DFT results

We ran PBEsol on HSE06 geometries on a fluorine–niobium defect pair (FO–NbHf) in monoclinic hafnium oxide (P2₁/c, no. 14) (charge 0, spin 1, on the O site with 3 Hf at a mean 2.08 Å, about C1 symmetry) and found that its total spin-up minus spin-down population of the F atoms is 0.06 electrons, its total spin-up minus spin-down population of the Hf atoms is 0.15 electrons, its total spin-up minus spin-down population of the Nb atoms is 1.36 electrons and its total spin-up minus spin-down population of the O atoms is 0.42 electrons. We ran DD-PBE0 on HSE06 geometries on a scandium–fluorine defect pair (Sc(Ga)–Fᵢ) in wurtzite gallium nitride (P6₃mc, no. 186) (charge 0, spin 1/2, about Cs symmetry) (remark: this charge is never the stable one) and found that its total spin-up minus spin-down population of the F atoms is 0.08 electrons, its total spin-up minus spin-down population of the Ga atoms is -0.01 electrons, its total spin-up minus spin-down population of the N atoms is 0.93 electrons and its total spin-up minus spin-down population of the Sc atoms is 0.00 electrons.